Formula  Space group  Case  Method  Result  expt.
CsHg₂AuBr₈  P1̄, No. 2  197Au Mössbauer parameters  r2SCAN+rVV10  Au quadrupole splitting -0.61 mm/s; EFG V_zz (Au) -5.74 ×10²¹ V/m²; η_Q(Au) 0.22  -
Pu₂Os₃Si  R3̄m, No. 166  189Os Mössbauer parameters  r2SCAN meta-GGA  Os quadrupole coupling constant -16.34 mm/s; EFG V_zz (Os) -22.9 ×10²¹ V/m²; η_Q(Os) 0.70  -
Sr8PdZn2  C2/m  -  r2SCAN+rVV10  magnetic moment 0.0 μB per atom  -
bcc Rb  -  -  r2SCAN meta-GGA  elastic stiffness c33 3.1 GPa; elastic stiffness c44 1.8 GPa; elastic stiffness c66 1.8 GPa  C44 = 1.71 GPa (cubic, single crystal, 170 K)
Zr₂Pt₂Ge  P4/mbm, No. 127  -  r2SCAN meta-GGA  EFG V_zz (Pt) -16.4 ×10²¹ V/m²; η_Q(Pt) 0.91  -
CuAu2F8  P21/c  -  r2SCAN+U  magnitude of the Au quadrupole coupling constant 373 MHz; highest ν_NQR(Au) 187 MHz  -
TiSn(PO₄)₂  P2₁/m, No. 11  -  r2SCAN meta-GGA  rms displacement of Ti along the a axis at 298 K 0.080 Å; u_rms(Ti) along b at 298 K 0.074 Å; r.m.s. amplitude of thermal vibration of Ti along the c-axis at T = 298 K 0.081 Å; rms displacement of Sn along the a axis at 298 K 0.100 Å; u_rms(Sn) along b at 298 K 0.085 Å; r.m.s. amplitude of thermal vibration of Sn along the c-axis at T = 298 K 0.117 Å  -
NASICON-type NaHf₂(AsO₄)₃  -  point defect Na_Hf, under the most favorable growth conditions for the defect  r2SCAN with HSE06 band edges  midgap formation energy 2.94 eV  -